hydroxylated (101) face of α-cristobalite SiO₂ with 4.9 OH nm⁻² present as single silanols, band of the O-H stretch of OH bonded to Hf (the highest in wavenumber of 3 such; one mode per cell) at the reacting site before the step Hf-O-H* + InMe3 → Hf-O-InMe2* + CH4 (earlier: HfCl4 binds at O-H and loses Cl as HCl, then H2O replaces the grafted group's Cl with OH, releasing HCl (three times)), 1.6 nm² cell / r²SCAN+rVV10 (remark: not checked against measurements) / infrared intensity (per cell, field normal to the surface): 100 km/mol